First-principles data

Within r2SCAN meta-GGA, Fe6Ge2Si (No. 189) is found to have a bulk modulus B of 175 GPa.
Within r2SCAN meta-GGA, cubic perovskite rubidium lead trichloride (No. 221) is found to have a bulk modulus B of 24 GPa.
MgZnSeS (No. 156) was studied in r²SCAN+rVV10, where its bulk modulus B equals 64 GPa.
CaAlSiH (P3m1) was studied in r2SCAN meta-GGA, where its bulk modulus B equals 58 GPa.
Within r²SCAN+rVV10, Rb2WS4 (rubidium tetrathiotungstate) (No. 62) is found to have a bulk modulus B of 19 GPa.
pyrochlore Lu2V2O7 (Fd-3m) was studied in r²SCAN+U, where its bulk modulus B equals 219 GPa.
YMnFeO5 (No. 55) was studied in r²SCAN+U, where its bulk modulus B equals 183 GPa.
LaNi2Al5 (No. 71) was studied in r2SCAN meta-GGA, where its bulk modulus B equals 102 GPa.
YTaGe (No. 129) was studied in r2SCAN meta-GGA, where its bulk modulus B equals 112 GPa.
Sr2AgPb2FeO6 (No. 30) was studied in r²SCAN+U, where its bulk modulus B equals 80 GPa.
Within r2SCAN meta-GGA, Li2ZrN2 (P-3m1) is found to have a bulk modulus B of 143 GPa.
Sc2Cr2O7 (No. 12) was studied in r²SCAN+U, where its bulk modulus B equals 157 GPa.
Within r²SCAN+rVV10, CdInAsS (No. 160) is found to have a bulk modulus B of 61 GPa.
CdSb2O6 (No. 162) was studied in r2SCAN meta-GGA, where its bulk modulus B equals 128 GPa.
Within r2SCAN meta-GGA, NaCaNiH6 (No. 216) is found to have a bulk modulus B of 46 GPa.
NiSbAs (No. 198) was studied in r2SCAN meta-GGA, where its bulk modulus B equals 111 GPa.